## ordered Hg<sub>0.5</sub>Zn<sub>0.5</sub>S<sub>0.5</sub>Te<sub>0.25</sub>Se<sub>0.25</sub> in Cm
N12 results
ΔE<sub>mix</sub> vs. Cm HgZnSSe and Cm HgZnSTe: 6.347 meV atom⁻¹

## Be2GeSiP4 in I-4, S substituting for P, 1 in 16
revTPSS results
calculated widest band gap in the vicinity of the Fermi level: 0.803 eV
calculated energy separation between the highest filled and lowest empty states: 0.000 eV

## Sr<sub>2</sub>MgS<sub>3</sub> in P-3m1, neutral vacant Mg site, 24-atom simulation cell, with respect to the elemental phases
DFT-r2SCAN results
defect formation energy: 6.27 eV

## ZrSnS4 in Pmn21, sheet, 2 layers
DFT-HSE06 results
electron affinity: 6.10 eV

## ZrNiCuSi<sub>2</sub> (100) in I-4m2, thickness t = 3.7 Å
r2SCAN+rVV10 results
surface formation energy: 2.36 J m-2

## Ti5MnRh4 in P4/mmm, (110) surface, 6.3 Å film
DFT-PBEsol results
density of states within about 0.2 eV of the Fermi energy: 1.071 states/eV per atom
largest atomic spin magnetic moment: 0.941 Bohr magnetons

## TiNb<sub>5</sub>Ge<sub>2</sub> in Amm2
DFT-HSE06 results
calculated VBM–CBM gap: 0.00 eV

## Hf3C2N in P-3m1, (10-10) surface, 5.6 Å film
PET-OMAD-S (machine-learned potential) results
surface formation energy: 3.91 J m-2

## TaMo3Ge4Si4 in Pm, As substituting for Si (next to 3 Ge, 3 Mo, 2 Si and 2 Ta), 1 in 8
r2SCAN+rVV10 results
substitutional energy: -0.05 eV

## Ga<sub>3</sub>Al<sub>3</sub>AsSb<sub>5</sub> in P3m1, neutral Ga on the Sb site (site 1 of 5), 36-atom simulation cell, with respect to the elemental phases
DFT (LDA) results
remark: doubtful: it includes the strain energy of another functional's geometry
defect formation energy: 1.38 eV

## Ni<sub>6</sub>In<sub>2</sub>SnSb in P-6m2, substitutional Co impurity at the Ni site (next to 2 In, 6 Ni and 3 Sb), 1-in-24 replacement
DFT-r2SCAN results
lattice constant a: 4.151 Å
cell parameter along the c axis: 10.29 Å
mean dopant–neighbour distance over the 11 closest atoms: 2.601 Å
volumetric strain based on volume per atom: -0.098 %

## VW<sub>2</sub>GeSi<sub>5</sub> in I4mm
DFT-HSE06 results
calculated VBM–CBM gap: 0.00 eV

## Nb<sub>4</sub>VC<sub>2</sub>N<sub>3</sub> in Amm2, neutral vacant N site (site 3 of 3), supercell size: 50 atoms
DFT-PBEsol results
density of states within about 0.4 eV of the Fermi energy: 0.484 states/eV per atom

## fluorite-type CoSi2 in Fm-3m, Mo substituting for Co, 1 in 8
DFT-PBEsol results
density of states within about 0.4 eV of the Fermi energy: 0.279 states/eV per atom

## Cu<sub>2</sub>CdGeTe<sub>4</sub> in I-42m, substitutional Cr impurity at the Cu site, 1-in-8 replacement
MS0 results
remark: doubtful: it includes the strain energy of another functional's geometry
substitutional energy: 0.61 eV

## Sr<sub>2</sub>TiOsO<sub>6</sub> in Fm-3m, neutral vacant O site, supercell size: 40 atoms
DFT-r2SCAN results
average outward displacement of the defect's nearest neighbors: -0.078 Å
greatest distance moved by any host atom: 0.209 Å

## Ca<sub>2</sub>MnBr<sub>6</sub> in P-31m
BEEF-vdW results
largest atomic spin magnetic moment: 4.457 Bohr magnetons

## TiCo<sub>4</sub>Pt in F-43m
DFT (LDA) results
density of states within about 0.4 eV of the Fermi energy: 1.425 states/eV per atom
degree of spin polarisation around E<sub>F</sub>: -57.12 %
largest atomic spin magnetic moment: 1.376 Bohr magnetons

## Nb<sub>3</sub>Si<sub>2</sub> in P4/mbm, substitutional Ir impurity at the Nb site (6-fold site), 1-in-18 replacement
DFT-HSE06 results
density of states within about 0.4 eV of the Fermi energy: 0.395 states/eV per atom

## ordered In<sub>0.5</sub>Ga<sub>0.5</sub>As<sub>0.5</sub>Sb<sub>0.5</sub> in Cm, substitutional Te impurity at the Sb site (next to 2 Ga and 2 In), Te doping level: 11.1%
DFT-r2SCAN results
lattice constant a: 16.05 Å
unit-cell parameter b: 4.339 Å
cell parameter along the c axis: 10.34 Å
mean dopant–neighbour distance over the 4 closest atoms: 2.816 Å
volumetric strain based on volume per atom: 0.851 %

## columbite-type SnO<sub>2</sub>, substitutional Mn impurity at the Sn site, Mn doping level: 12.5%
PBEsol+DMFT results
largest long-lived d-shell local moment in the paramagnetic state: 3.009 Bohr magnetons
largest instantaneous d-shell magnetic moment: 3.202 Bohr magnetons

## Ti<sub>2</sub>Nb<sub>2</sub>GaC<sub>3</sub> in P6<sub>3</sub>/mmc
PET-OMat-S (machine-learned potential) results
formation energy: -0.71 eV/atom

## Nb<sub>8</sub>Au (110) in I4/mmm, thickness t = 13.7 Å
DFT-PBEsol results
density of states within about 0.2 eV of the Fermi energy: 1.139 states/eV per atom

## Sr<sub>3</sub>InO in Pm-3m, substitutional Si impurity at the In site, 1-in-7 replacement
DFT-r2SCAN results
remark: doubtful: the average over energy may be far from the value at the Fermi level itself, and can even change the other way
density of states within about 0.4 eV of the Fermi energy: 0.576 states/eV per atom

## Nb<sub>2</sub>PtSi<sub>2</sub> in C2/m
HSE12 results
density of states within about 0.4 eV of the Fermi energy: 0.217 states/eV per atom

## Ir2AuTe4 in Fd-3m, Br substituting for Te, 1 in 32
PET-OMAD-S (machine-learned potential) results
substitutional energy: 0.32 eV

## Y<sub>3</sub>LaO<sub>6</sub> in R-3
DFT-r2SCAN results
hole conductivity effective mass (directional harmonic mean): 1.939 m_0

## ScAuAg, (100) film, ca. 9 Å thick
DFT-HSE06 results
density of states within about 0.2 eV of the Fermi energy: 0.415 states/eV per atom

## cubic CaF<sub>2</sub>, substitutional Ru impurity at the Ca site, 1-in-8 replacement
PET-OMat-S (machine-learned potential) results
remark: doubtful: the cell's symmetry or starting geometry may have kept it from a lower structure
substitutional energy: 9.60 eV

## ZrTiNi2Ge2 in R3m, Sc substituting for Zr, 1 in 4
DFT-HSE06 results
calculated widest band gap in the vicinity of the Fermi level: 0.692 eV
calculated energy separation between the highest filled and lowest empty states: 0.000 eV

## MgRh<sub>6</sub>SiAs<sub>3</sub> in P-6m2, neutral Mg on the As site, 33-atom simulation cell, with respect to the elemental phases
DFT-HSE06 results
remark: doubtful: it includes the strain energy of another functional's geometry
defect formation energy: 1.01 eV

## SnPtO4 in P2/m, neutral Sn-on-Pt antisite, 24-atom cell, from the pure elements
BLYP results
remark: doubtful: it includes the strain energy of another functional's geometry
defect formation energy: -2.10 eV